Simulation summary

| crystal | space group | case | method | remark | threshold energy hν for an absorption coefficient of 1 per μm including the spin-orbit interaction [eV] |
|---|---|---|---|---|---|
| demicheleite-(Cl) (bismuth sulfochloride) | Pnma | gap: HSE06, wavelength: 900, thickness: 500 | PBE with spin-orbit coupling, by independent particles and with the shift to HSE06's gap, where absorption reaches 1 per μm | by direct transitions alone, 0.35 eV above the indirect gap | 2.27 |
| orthorhombic Mg3Be2Te5 | Cmc21 | gap: HSE06, wavelength: 589, thickness: 500 | PBE with spin-orbit coupling, by independent particles and with the shift to HSE06's gap, where absorption reaches 1 per μm | by direct transitions alone, 0.17 eV above the indirect gap | 3.35 |